With HSE06, we obtain for a Si dangling bond (backed by two Si and one Ge, a centre of the Pb family) with added H near the interface of SiO2 on pseudomorphic Si0.75Ge0.25(001) with the in-plane lattice constant of Si (at a depth of 0.9 Å in the Si0.75Ge0.25 from interface 1) (remark: one site in one model; a lower structure may be missing; this method missed its lab check) a passivation reaction energy (negative if exothermic) exchanging atoms with H2 molecules (Fermi level at mid-gap of Si0.75Ge0.25) of -1.17 eV. Calculations on the band of the O-H stretch of hydrogen-bonded OH bonded to Si (one mode per cell) at the reacting site before the step Hf-O-H* + SiMe3(NMe2) → Hf-O-SiMe3* + HNMe2 (earlier: HfCl4 binds at O-H and loses Cl as HCl, then H2O replaces the grafted group's Cl with OH, releasing HCl (three times)) on α-cristobalite SiO2(101) surface with 4.9 single silanol groups per nm² (1.6 nm² surface cell) with r2SCAN+rVV10 yield a mean length of the stretching bonds of 0.984 Å, a Cartesian force constant between the bond's two atoms (along the bond) of 39.0 eV/Å² and a hydrogen-bond length from H to O of 1.77 Å.